First-principles data

Within r2SCAN+rVV10 shifted to the HSE06 gap, orthorhombic Br4CsK2Li (Cmcm) is found to have a static index of refraction (electronic only) of 1.63, a high-frequency dielectric constant ε∞ of 2.66, a refractive index at a wavelength of 589 nm of 1.66, a long-wavelength Δn of 0.006, a birefringence at a wavelength of 589 nm of 0.006 and an Abbe number of 39.

Within r2SCAN+rVV10 shifted to the HSE06 gap, Na(CH4ON2)Cl·H2O (C2) is found to have a static index of refraction (electronic only) of 1.54, a high-frequency dielectric constant ε∞ of 2.37, a refractive index at a wavelength of 589 nm of 1.55, a long-wavelength Δn of 0.090, a birefringence at a wavelength of 589 nm of 0.092 and an Abbe number of 54.